Calculated properties

According to G0W0@ωB97X-D3(BJ)//ωB97X-D3(BJ), gaseous GaEt2Cl (name: chlorodiethylgallium) (remark: not checked against measurements) has an EB of occupied level 2 (numbered from the HOMO, degenerate levels grouped) of 11.0 eV, an EB of occupied level 3 (numbered from the HOMO, degenerate levels grouped) of 11.3 eV, an EB of occupied level 4 (numbered from the HOMO, degenerate levels grouped) of 12.7 eV, an EB of occupied level 5 (numbered from the HOMO, degenerate levels grouped) of 13.1 eV, an EB of occupied level 6 (numbered from the HOMO, degenerate levels grouped) of 13.3 eV and an EB of occupied level 7 (numbered from the HOMO, degenerate levels grouped) of 13.5 eV.
According to r2SCAN, substitutional W on Ti sites at the (131) twin boundary in C54 TiSi2 (solute coverage 2.74 nm⁻², axes a < b < c) (remark: the solute's site lies off the boundary plane) has a smallest distance between an tungsten atom and any silicon atom of 2.55 angstrom, a smallest distance between an tungsten atom and any titanium atom of 3.16 angstrom, a Bader charge on the tungsten solute of 0.15 e and an expansion normal to the boundary relative to the clean boundary of -0.04 angstrom.